Simulation summary

With r²SCANh, we obtain for iodargyrite (AgI) a shear modulus of a randomly oriented polycrystal of 5.06 GPa, an isotropic Young's modulus of 14.3 GPa, a ν (polycrystalline) of 0.415, a second-order elastic constant C11 of 34.9 GPa, a second-order elastic constant C12 of 25.6 GPa and a second-order elastic constant C13 of 23.3 GPa. Measurements on it find a shear modulus of 4.4 GPa (β), a Young's modulus of 12 GPa (β), a Poisson's ratio of 0.4 (β), a C11 of 29.3 GPa (wurtzite, 298 K), a C12 of 21.3 GPa (β, single crystal, 298 K, constant electric field) and a C13 of 19.6 GPa (wurtzite, 298 K).
Calculations on TbN (Fm-3m, cubic) with HSE06+D3 yield a shear modulus of a randomly oriented polycrystal of 140 GPa, an isotropic Young's modulus of 336 GPa, a ν (polycrystalline) of 0.197, a second-order elastic constant C11 of 390 GPa, a second-order elastic constant C12 of 81.9 GPa and a second-order elastic constant C13 of 81.9 GPa.